First-principles data

formula, functional, remark, reaction enthalpy at 298 K [kJ/mol]
protolytic ligand substitution of IrCl3(g) with CH3CH(CH3)OH(g) that produces Ir(CH3CH(CH3)O)Cl2(g) and releases HCl(g), r2SCAN-D4//ωB97X-D3(BJ), the same calculation in ωB97M-V missed its lab check on transition metals' reaction enthalpies; strong spin-orbit coupling is left out, 16.4
bimolecular oxidative-addition reaction between CuI(g) and N2H4(g) producing Cu(NH2)2I(g), PW6B95-D3(BJ)//ωB97X-D3(BJ), the same calculation in ωB97M-V missed its lab check on transition metals' reaction enthalpies; spin-contaminated; the path may end in a higher isomer of the product, -27.7